Computed values

Task: estimate the r²SCAN result for the (001) surface of ZrSc4N4 (I4/m).
Answer: surface energy γ 1.38 J/m2

Task: estimate the r2SCAN+rVV10 result for Nb4CoS9 (Cm) (ISPIN = 1).
Answer: density 3.82 g/cc, E_coh 5.21 eV/atom and DOS(EF) 0.519 per eV per atom